{"compound": "IrRhBa₂", "space_group": "Amm2", "method": "r2SCAN", "spectral reflectance R(λ) at 450 nm [%]": 46, "spectral reflectance R(λ) at 550 nm [%]": 46, "spectral reflectance R(λ) at 633 nm [%]": 45, "spectral reflectance R(λ) at 650 nm [%]": 44}
{"compound": "Zn₃Cu₃Ni₅", "space_group": "P1", "method": "r2SCAN", "energy width ΔE of the hyperbolic window [eV]": 0.00, "mean imaginary dielectric constant ε₂ due to interband transitions at wavelengths of 800 to 2500 nm": 40}
{"compound": "Zn₂AsI", "space_group": "I-42d", "method": "r²SCAN+rVV10 shifted to the HSE06 gap", "static refractive index n(0)": 2.60, "optical dielectric constant": 6.77, "refractive index at a wavelength of 589 nm": 2.86, "long-wavelength refractive-index anisotropy": 0.006, "birefringence at 589 nm": 0.010, "lowest photon energy with direct absorption coefficient α_dir ≥ 1 μm⁻¹ [eV]": 2.35}
{"compound": "Cu₆Cs₄S₅", "space_group": "P31m", "method": "r²SCAN+rVV10", "Cs 5p PDOS per atom integrated over occupied states": 6.0, "Cs 5p-band center vs. VBM (occupied states) [eV]": -8.52, "Cu 3d PDOS per atom integrated over occupied states": 9.7, "Cu 3d-band center vs. VBM (occupied states) [eV]": -1.85, "S 3p PDOS per atom integrated over occupied states": 5.1, "S 3p-band center vs. VBM (occupied states) [eV]": -2.79}
{"compound": "Au₂Pt₇Sr₃", "space_group": "R-3m", "method": "r2SCAN", "plasma energy ħω_p [eV]": 3.15, "RMS Fermi velocity [×10⁵ m/s]": 3.61, "ρ·λ [×10⁻¹⁶ Ω m²]": 19.5, "minimum plasma frequency [eV]": 2.82, "ħω_p (max) [eV]": 3.30, "resistivity scaling figure of merit ρλ for the best axis [×10⁻¹⁶ Ω m²]": 18.6}
{"compound": "Ga₂AgNi₂", "space_group": "P4/mbm", "method": "r2SCAN", "Vzz(Ga) [×10²¹ V/m²]": -3.43, "Ga-site field-gradient asymmetry parameter": 0.00, "absolute value of the nuclear quadrupole coupling constant of gallium [MHz]": 14.2, "highest NQR transition frequency for Ga [MHz]": 7.10}
{"compound": "Ba₂O₂F₆", "space_group": "P-1", "method": "HSE06", "largest magnitude of the magnetisation integrated over one F-centred atomic sphere [μ_B]": 0.48, "largest magnitude of the magnetisation integrated over one O-centred atomic sphere [μ_B]": 0.30}
{"compound": "Pd₂IrRuLa₈", "space_group": "P2/m", "method": "r2SCAN", "maximum ρλ over the transport axes [×10⁻¹⁶ Ω m²]": 35.1}
{"compound": "BaPuO2(TeO3)2", "space_group": "C2/m", "method": "r²SCAN+rVV10", "average Bader volume per Ba atom [Å^3]": 24.1, "average Bader volume per Pu atom [Å^3]": 14.2, "average Bader volume per Te atom [Å^3]": 19.3, "average Bader volume per O atom [Å^3]": 15.4}
{"compound": "Ni₆WV", "space_group": "Pmm2", "method": "r2SCAN", "NN Ni–Ni separation [Å]": 2.44, "V–Ni nearest-neighbor distance [Å]": 2.48, "W–Ni nearest-neighbor distance [Å]": 2.48}
{"compound": "C₂₀H₁₂ClO₂PS", "space_group": "P-1", "method": "r²SCAN+rVV10", "mean atomic volume [Å^3/atom]": 10.8}
{"compound": "SrAsP₂", "space_group": "C2/m", "method": "r2SCAN", "As 4s PDOS per atom integrated over occupied states": 1.7, "DOS-weighted average of E − EF over occupied As 4s states [eV]": -11.83, "As 4p PDOS per atom integrated over occupied states": 3.3, "DOS-weighted average of E − EF over occupied As 4p states [eV]": -4.62, "P 3p PDOS per atom integrated over occupied states": 3.9, "DOS-weighted average of E − EF over occupied P 3p states [eV]": -3.62}